LDA gives Ba<sub>3</sub>PtO<sub>4</sub> (space group I4/mmm) (remark: doubtful) a conduction-band effective mass of 0.48 mₑ. r²SCAN predicts that NaAlSnTeSe<sub>3</sub> (space group P1) has a lowest optical phonon frequency at Γ (imaginary shown as negative) of 46.21 cm^-1, a one-third of the trace of the high-frequency dielectric tensor of 5.451 and a direction-averaged n(0) of 2.335. HSE06 gives Zn4As2IBr (space group I-4) (-1.6% biaxial strain in the (100) plane) a computed bandgap of 2.20 eV. PBEsol gives Mn<sub>3</sub>FeAl<sub>4</sub> (space group P4/mmm) (+3% biaxial strain in (110), no Poisson relaxation) (remark: doubtful) a maximum distance from Mn to its first-shell neighbors of 3.253 Å. revM06 gives MgTiN<sub>2</sub> (space group R-3m) (+3% biaxial strain in (0001), no Poisson relaxation) a computed E<sub>g</sub>^dir of 4.294 eV. HSE06 predicts that InGeO3 (space group P-31m) has a stiffness matrix element C33 of 156.1 GPa, a stiffness matrix element C44 of 35.05 GPa, a Poisson's ratio (Voigt–Reuss–Hill average) of 0.316, a polycrystalline longitudinal elastic wave velocity v<sub>l</sub> of 5.855 km s⁻¹, a transverse acoustic velocity v<sub>T</sub> in polycrystalline form of 3.039 km s⁻¹ and a Debye temperature from elastic constants of 414.5 K. r²SCAN predicts that ordered Cd<sub>0.5</sub>Hg<sub>0.25</sub>Mg<sub>0.25</sub>S<sub>0.25</sub>Se<sub>0.75</sub> (space group Pm) has a formation energy of -0.83 eV per atom. MACE-MPA-0 (machine-learned potential) predicts that Ti6Si2C (space group P-62m) has a G<sub>H</sub> of 73.31 GPa, an E<sub>Hill</sub> of 187.6 GPa, a stiffness matrix element C11 of 212.7 GPa, a stiffness matrix element C12 of 104.0 GPa, a stiffness matrix element C13 of 103.7 GPa and a stiffness matrix element C33 of 228.8 GPa.